Computed values

When an unsupported 8-cation-layer Hf0.5Zr0.5O2 (100) slab cleaved from the tetragonal P42/nmc phase (indexed on a 3.6 × 3.6 × 5.2 Å cell, Hf and Zr in alternate planes, with 3 HF taken up on each face per 37 Å² cell) is calculated with LDA on r2SCAN+rVV10 geometries (remark: not checked against measurements), the bulk energy of the parent phase with respect to monoclinic P21/c bulk is 84.5 meV per cation.